According to MACE-MPA-0 (machine-learned potential), KBaFe4As4 in C2/m has a ΔEf of -0.4 eV/atom. At the DFT (PBEsol) level, RuCoNiSi6 in P3m1 shows a unit cell dimension a of 3.812 Å, a c-axis lattice parameter of 9.565 Å, a D_calc of 5.343 g/cm³, an average distance from each atom to its closest neighbor of 2.313 Å, a shortest center-to-vertex distance in the Co coordination polyhedron of 2.257 Å and a d_max from Co to its first coordination shell of 2.341 Å. At the PBE+D3(BJ) level, PdAs2 (palladium diarsenide) in I4/mmm (-1.2% biaxial strain in the (001) plane) shows a lowest zone-center optical phonon frequency (negative if imaginary) of 23.24 cm⁻¹. According to PET-OMat-S (machine-learned potential), LaHfN2 in P4/mmm has a Voigt–Reuss–Hill shear modulus of 101.6 GPa, an E_Hill of 255.5 GPa, a second-order elastic constant C11 of 282.8 GPa, a second-order elastic constant C12 of 138.8 GPa, a second-order elastic constant C13 of 94.45 GPa and a second-order elastic constant C33 of 358.2 GPa.